Simulation summary

compound, symmetry, system, method, remark, result
CuO₂Sr, Cmcm, "Re substituting for Cu (ReCu), 1 of 8 replaced", r2SCAN+D3(BJ), -, N(E) within ~0.4 eV of E_F 0.131 states/eV per atom; DOS spin polarization near E_F -9.88 %; total spin magnetic moment of the cell 2.026 μB; maximum local spin moment 0.512 μB
TaMoW2Se8, Pmm2, -, rev-vdW-DF2, -, N(E) within ~0.4 eV of E_F 0.319 states/eV per atom; mixing energy relative to TaW₃Se₈ and TaMo₃Se₈ in the Pmm2 structure -0.753 meV/atom
Pt2CuAl, I4/mmm, "neutral Pt-on-Cu antisite, 32-atom cell", M06-SX, -, N(E) within ~0.4 eV of E_F 0.167 states/eV per atom
BaCdGa₂Li, C2, -, HSE06 hybrid DFT, -, N(E) within ~0.4 eV of E_F 0.494 states/eV per atom
ordered ScMnSi₀.₇₅Ge₀.₂₅, Pm, -, HISS, -, N(E) within ~0.4 eV of E_F 0.354 states/eV per atom; DOS spin polarization near E_F -58.21 %; maximum local spin moment 4.197 μB
AlBInSb₃, Imm2, "neutral Sb-on-Al antisite (SbAl), supercell of 30 atoms", HISS, -, N(E) within ~0.4 eV of E_F 0.187 states/eV per atom
La2Ir4NiGe3, P-4m2, "Ag substituting for Ir (site 2 of 3), 1 in 12", HSEsol, -, N(E) within ~0.4 eV of E_F 0.485 states/eV per atom
V3Mo4, R-3, -, LDA (VWN), -, N(E) within ~0.4 eV of E_F 0.746 states/eV per atom
Pt₃S₂Se₃Te, P3m1, "neutral Se self-interstitial (Seᵢ), supercell of 36 atoms", DFT-LDA, -, N(E) within ~0.4 eV of E_F 0.273 states/eV per atom
ordered Sn₀.₂₅Si₀.₇₅, C2/m, "neutral missing Sn atom (VSn), supercell of 32 atoms", r2SCAN meta-GGA, -, N(E) within ~0.4 eV of E_F 0.161 states/eV per atom
NiAs-type SnCu, P63/mmc, "Au substituting for Sn, 1 in 16", MS-PBEl, -, N(E) within ~0.4 eV of E_F 0.315 states/eV per atom
CrCu₄Se₄, I4̄2m, "W substituting for Cr (WCr), 1 of 4 replaced", DFT (PBEsol), -, N(E) within ~0.4 eV of E_F 0.427 states/eV per atom; DOS spin polarization near E_F 81.44 %; total spin magnetic moment of the cell 8 μB; maximum local spin moment 2.671 μB
Al₃Fe₂Pt, P4/mmm, -, BEEF-vdW, -, N(E) within ~0.4 eV of E_F 0.782 states/eV per atom; DOS spin polarization near E_F -17.67 %; maximum local spin moment 0.181 μB
MoTe₈TiW₂, P6̄m2, "neutral Te self-interstitial (Teᵢ), supercell of 36 atoms", rVV10, "doubtful: the cells may differ in a second way, such as a distortion that only some of them made, so their differences needn't come from the stated change", N(E) within ~0.4 eV of E_F 0.289 states/eV per atom
Au₄Si₃Sr₂Zn, C222, "Al substituting for Si (AlSi) (5-fold site), 1 of 9 replaced", HSE06 hybrid DFT, -, N(E) within ~0.4 eV of E_F 0.327 states/eV per atom
N₂TaW, Pc, -, optB88-vdW, -, N(E) within ~0.4 eV of E_F 0.371 states/eV per atom
Ir₂MgNb₂, P4/mbm, "Ta substituting for Nb (TaNb), 1 of 12 replaced", HSE06 hybrid DFT, -, N(E) within ~0.4 eV of E_F 0.454 states/eV per atom
C₈NbTa₄V₃, Pmm2, "B substituting for C (B_C) (site 4 of 6), 1 of 16 replaced", HSE06 hybrid DFT, -, N(E) within ~0.4 eV of E_F 0.280 states/eV per atom
ClGa₄La₃, I4/mcm, -, r2SCAN meta-GGA, -, N(E) within ~0.4 eV of E_F 0.349 states/eV per atom
Ir₂NbRu, P4/mmm, "Ni substituting for Ir (NiIr), 1 of 16 replaced", BEEF-vdW, -, N(E) within ~0.4 eV of E_F 0.708 states/eV per atom
W2AgCuAl8, P312, "neutral W vacancy (next to 9 Al and 3 Cu), 36-atom cell", r2SCAN meta-GGA, -, N(E) within ~0.4 eV of E_F 0.455 states/eV per atom
Ag₂Al₇La₂Sr, C2/m, "neutral missing La atom (VLa), supercell of 36 atoms", DFT (PBEsol), -, N(E) within ~0.4 eV of E_F 0.441 states/eV per atom
D022 Pd₃Ta, -, "Ag substituting for Ta (AgTa), 1 of 9 replaced", r2SCAN+rVV10, -, N(E) within ~0.4 eV of E_F 0.432 states/eV per atom
Al₈Fe₅, I4̄3m, "Sb substituting for Al (SbAl) (12-fold site), 1 of 16 replaced", DFT (PBEsol), -, N(E) within ~0.4 eV of E_F 0.657 states/eV per atom; DOS spin polarization near E_F -55.14 %; maximum local spin moment 1.700 μB